Computed values

Ag₂TeI₆, Bi_Te in a sheet, site fraction 1/4 | PBEsol | substitution energy -0.91 eV
Pd₅In₆ in C2/m, Au_Pd (site 3 of 3), site fraction 1/15 | SG4 (remark: doubtful: it includes the strain energy of another functional's geometry) | substitution energy 0.92 eV